Calculated properties

[DFT-r2SCAN] ZrNi2Cu2Al8 (Fmmm): net magnetization = 0.0 μB per atom
[DFT-PBE] AcPt2Pb2 (I4/mmm, no. 139): net magnetization = 0.0 μB per atom
[DFT-r2SCAN] SrTa2O6 (P4/mmm): net magnetization = 0.0 μB per atom
[r2SCAN+D4] ThTeClF (P21/m): net magnetization = 0.0 μB per atom
[DFT-r2SCAN] LaYNi4 (P4/nmm, no. 129): net magnetization = 0.0 μB per atom
[DFT-PBE] zinc blende HgSe: net magnetization = 0.0 μB per atom
[r2SCAN+rVV10] LiIrSe2 (P-3m1, no. 164): net magnetization = 0.0 μB per atom
[r2SCAN+rVV10] K4CaI6 (R-3c, no. 167): net magnetization = 0.0 μB per atom
[r2SCAN+rVV10] LiMgCl3 (P-31m, no. 162): net magnetization = 0.0 μB per atom
[DFT-r2SCAN] Na2ErI4F (Immm) (remark: 4f moments left out): net magnetization = 0.0 μB per atom
[DFT-r2SCAN] CrMn3NiSb4 (Pm): net magnetization = 1.7 μB per atom
[DFT-r2SCAN] SrNdThAl6 (P6mm) (remark: 4f moments left out): net magnetization = 0.0 μB per atom
[DFT-r2SCAN] Ra3W2O9 (P6_3/mmc, no. 194): net magnetization = 0.0 μB per atom
[r2SCAN+rVV10] PbZrSi2O8 (I-4m2, no. 119): net magnetization = 0.0 μB per atom
[DFT-PBE] Cr3B4 (Immm, no. 71): net magnetization = 0.0 μB per atom
[DFT-r2SCAN] LiGdCu2As2 (P-3m1, no. 164) (remark: the magnetic order is undecided): net magnetization = 1.2 μB per atom
[r2SCAN+rVV10] ScIrBi (I4mm, no. 107): net magnetization = 0.0 μB per atom
[DFT-PBE] SrSi2 (P-3m1, no. 164): net magnetization = 0.0 μB per atom
[DFT-r2SCAN] EuRhIn2 (Cmcm, no. 63): net magnetization = 1.7 μB per atom
[DFT-PBE] RbZrRh5As2 (P4/mmm, no. 123): net magnetization = 0.0 μB per atom
[r2SCAN+rVV10] RbBi2Br7 (P-1): net magnetization = 0.0 μB per atom
[DFT-r2SCAN] Ni2SbTe2 (Amm2): net magnetization = 0.0 μB per atom
[r2SCAN+rVV10] InGaTeO6 (P312, no. 149): net magnetization = 0.0 μB per atom
[DFT-r2SCAN] Ni3OsIr2Pt2 (P4/mmm) (remark: the magnetic order is undecided): net magnetization = 0.4 μB per atom